Simulation summary

According to HSE06, the point defect Au_Lu in VLuO₄ (C2/c, #15) (1 in 4) has a lattice parameter along the a axis of 4.951 Å, a c of 11.48 Å, a mean dopant–neighbour distance over the 8 closest atoms of 2.450 Å and a volume change per atom of 2.743 %.